First-principles data

SnPb<sub>3</sub>Te<sub>3</sub>S [Cm] by r2SCAN meta-GGA => cell parameter a 29.50 angstrom, b 4.495 angstrom, cell parameter along the c axis 7.912 angstrom, mass density 7.338 g/cm³, mean distance to the closest neighbouring atom 3.002 angstrom, ∠(a, c) of the conventional cell 94.77 °
rhombohedral ErOF by DFT (PBEsol) => cell parameter a 3.761 angstrom, cell parameter along the c axis 18.77 angstrom, mass density 8.764 g/cm³, mean distance to the closest neighbouring atom 2.294 angstrom, shortest center-to-vertex distance in the O coordination polyhedron 2.241 angstrom, maximum distance from O to its first-shell neighbors 2.242 angstrom; vs measured: a = 3.782, c = 18.81 Å (rhombohedral, hexagonal axes); ErOF (phase not stated): density 8.65 g/cm³
In<sub>3</sub>BP<sub>4</sub> [Amm2] by r2SCAN meta-GGA => cell parameter a 3.942 angstrom, b 7.879 angstrom, cell parameter along the c axis 11.28 angstrom, mass density 4.544 g/cm³, mean distance to the closest neighbouring atom 2.272 angstrom
HgCd<sub>4</sub>O<sub>5</sub> [C2/m], (001) plane strained biaxially by +2.4% by r2SCAN meta-GGA => cell parameter a 11.43 angstrom, b 3.443 angstrom, cell parameter along the c axis 8.173 angstrom, mass density 8.828 g/cm³, mean distance to the closest neighbouring atom 2.321 angstrom, shortest center-to-vertex distance in the Hg coordination polyhedron 2.337 angstrom